{"formula": "orthorhombic Ba₆In₅", "sg": "Immm", "xc": "r2SCAN", "mean Bader atomic volume of barium [Å³]": 34.5, "mean Bader atomic volume of indium [Å³]": 51.2}
{"formula": "spinel Gd₂MgSe₄", "xc": "r²SCAN+rVV10", "mean Bader atomic volume of gadolinium [Å³]": 17.3, "mean Bader atomic volume of magnesium [Å³]": 7.2, "mean Bader atomic volume of selenium [Å³]": 39.2}